crystal, symmetry, theory, result
orthorhombic MgMn2(PO4)2, "Amm2, orthorhombic", r²SCAN+U, E(VB) − E(VB−1) in the spin channel of the valence-band maximum 0.03 eV
orthorhombic TbMn2O5, "Pbam, orthorhombic", r²SCAN+U, E(VB) − E(VB−1) in the spin channel of the valence-band maximum 0.00 eV
monoclinic Tl3Ba2USe6, "C2/m, monoclinic", r²SCAN+rVV10, E(VB) − E(VB−1) in the spin channel of the valence-band maximum 0.00 eV
triclinic BaNiB2O5, "P1, triclinic", r²SCAN+U, E(VB) − E(VB−1) in the spin channel of the valence-band maximum 0.30 eV
CaInPuCl6, P-31c, r²SCAN+rVV10, E(VB) − E(VB−1) in the spin channel of the valence-band maximum 0.00 eV; energy distance to the opposite-spin VBM 0.72 eV
hexagonal GdHI2, "P63/mmc, hexagonal", r²SCAN+rVV10, E(VB) − E(VB−1) in the spin channel of the valence-band maximum 0.18 eV
triclinic Sr2CrPuO6, "P-1, triclinic", r²SCAN+U, E(VB) − E(VB−1) in the spin channel of the valence-band maximum 0.00 eV
orthorhombic (NH4)2FeF5·H2O, "Pbcn, orthorhombic", r²SCAN+U+rVV10, E(VB) − E(VB−1) in the spin channel of the valence-band maximum 0.00 eV
monoclinic ZnNiF5, "P21/c, monoclinic", r²SCAN+U, E(VB) − E(VB−1) in the spin channel of the valence-band maximum 0.00 eV
monoclinic KNiScS3, "P21/m, monoclinic", r²SCAN, E(VB) − E(VB−1) in the spin channel of the valence-band maximum 0.00 eV
Bi2MgMnO6, R3, r²SCAN+U, E(VB) − E(VB−1) in the spin channel of the valence-band maximum 0.04 eV
ferberite (FeWO4), P2/c, r²SCAN+U, E(VB) − E(VB−1) in the spin channel of the valence-band maximum 0.16 eV
monoclinic double perovskite Sr2CrSbO6, "C2/m, monoclinic", r²SCAN+U, E(VB) − E(VB−1) in the spin channel of the valence-band maximum 0.19 eV
triclinic Ba2Cr4GeSe10, "P-1, triclinic", r²SCAN+rVV10, E(VB) − E(VB−1) in the spin channel of the valence-band maximum 0.02 eV
monoclinic Li2Ni3TeO8, "C2/m, monoclinic", r²SCAN+U, E(VB) − E(VB−1) in the spin channel of the valence-band maximum 0.47 eV
trigonal MnSn2I6, "P-31m, trigonal", r²SCAN+U+rVV10, E(VB) − E(VB−1) in the spin channel of the valence-band maximum 0.06 eV
triclinic AgMo3O4(PO4)3, "P-1, triclinic", r²SCAN+U, E(VB) − E(VB−1) in the spin channel of the valence-band maximum 0.02 eV
K2Cr2SnO6, C2/m, r²SCAN+U, E(VB) − E(VB−1) in the spin channel of the valence-band maximum 0.00 eV
monoclinic K3UBr6, "P21/c, monoclinic", r²SCAN+U, E(VB) − E(VB−1) in the spin channel of the valence-band maximum 0.00 eV; energy distance to the opposite-spin VBM 2.55 eV
monoclinic CaFeO2Br, "C2/m, monoclinic", r²SCAN+U, E(VB) − E(VB−1) in the spin channel of the valence-band maximum 0.35 eV
triclinic CuNb2O6, "P-1, triclinic", r²SCAN, E(VB) − E(VB−1) in the spin channel of the valence-band maximum 0.22 eV
monoclinic CsNaOsCl6, "C2, monoclinic", r²SCAN+rVV10, E(VB) − E(VB−1) in the spin channel of the valence-band maximum 0.47 eV
trigonal CsKUF6, "P312, trigonal", r²SCAN+U, E(VB) − E(VB−1) in the spin channel of the valence-band maximum 0.32 eV
orthorhombic NaAuNpTe3, "Cmcm, orthorhombic", r²SCAN+rVV10, E(VB) − E(VB−1) in the spin channel of the valence-band maximum 0.02 eV